Simulation summary

HSE06 on r2SCAN geometries gives SrF2 (Fm-3m) (fluorite-type structure, in shear on (111) along [11-2], other stresses relaxed) (remark: past the first instability in r2SCAN; on a coarse k-mesh that may miss the band edges) a band gap at the r2SCAN maximum stress of 7.52 eV.
HSE06 on r2SCAN geometries predicts that lithium fluoride (Fm-3m, No. 225) (in tension along [111], other stresses relaxed) (remark: past the first instability in r2SCAN; on a coarse k-mesh that may miss the band edges) has a band gap at the r2SCAN maximum stress of 6.50 eV.
r2SCAN predicts that a periodically ordered alloy containing 1 As_P per 8 P lattice sites in indium phosphide (F-43m, No. 216) (neutral In8P7As cell of symmetry F-43m, in shear on (111) along [11-2], other stresses relaxed) (remark: on a k-mesh that may miss the band edges) has a calculated band gap at 0% shear strain (highest occupied to lowest unoccupied level, zero if the dopant adds carriers) of 0.88 eV, a calculated band gap at 1.4% shear strain (highest occupied to lowest unoccupied level, zero if the dopant adds carriers) of 0.84 eV, a calculated band gap at 3.5% shear strain (highest occupied to lowest unoccupied level, zero if the dopant adds carriers) of 0.78 eV, a calculated band gap at 7% shear strain (highest occupied to lowest unoccupied level, zero if the dopant adds carriers) of 0.68 eV, a calculated band gap at 10.5% shear strain (highest occupied to lowest unoccupied level, zero if the dopant adds carriers) of 0.60 eV and a calculated band gap at 14% shear strain (highest occupied to lowest unoccupied level, zero if the dopant adds carriers) of 0.52 eV.
HSE06 on r2SCAN geometries predicts that aluminum arsenide (F-43m, No. 216) (in compression along [111], other stresses relaxed) (remark: past the first instability in r2SCAN; on a coarse k-mesh that may miss the band edges) has a band gap at the r2SCAN maximum stress of 0.00 eV.